Calculated properties

tetragonal Mg2STe in I-42d, (110)-oriented surface, 10.7 Å film | HSE06 | theoretical electronic band gap: 3.42 eV
monoclinic SrTlO2Br in P21/m, (010)-oriented surface, 8.7 Å film | HSE03 | theoretical electronic band gap: 3.25 eV
hexagonal TaRh3 in P63/mmc, (10-10)-oriented surface, 9.5 Å film | HSE06 | theoretical electronic band gap: 0.00 eV
orthorhombic SrZrSe3 in Pnma | HSE06 | theoretical electronic band gap: 0.90 eV
tetragonal Rb2VF2Br4 in I4/mmm | PBEsol | theoretical electronic band gap: 0.46 eV
hexagonal Ni3C in P6322, (11-20)-oriented surface, 11.3 Å film | HISS | theoretical electronic band gap: 0.00 eV
monoclinic CoCl3 in C2/m | HSE06 | theoretical electronic band gap: 3.33 eV
Ru3ZnSi2 in P4/mmm | HSE06 | theoretical electronic band gap: 0.00 eV
rhombohedral Ba2Pt6GaAs in R-3m, (11-20)-oriented surface, 10.0 Å film | HSE06 | theoretical electronic band gap: 0.00 eV
arsenopyrite-type FeAsTe, (001)-oriented surface, 11.2 Å film | N12-SX | theoretical electronic band gap: 0.00 eV
monoclinic BaZn2AlGe in C2 | SG4 | theoretical electronic band gap: 0.00 eV
orthorhombic HfCu3 in Pmmn | HISS | theoretical electronic band gap: 0.00 eV
MnFe2Ni in I4/mmm, (100) surface, 5.2 Å film | PBEsol (remark: doubtful) | theoretical electronic band gap: 0.00 eV
trigonal Ba4AlIn3Sn4H4 in P3m1 | TASK | theoretical electronic band gap: 1.10 eV
tetragonal Ni3CuAl2 in P4/mmm | LDA | theoretical electronic band gap: 0.00 eV
monoclinic Ga2TeS in P2/m | HSE12 | theoretical electronic band gap: 1.62 eV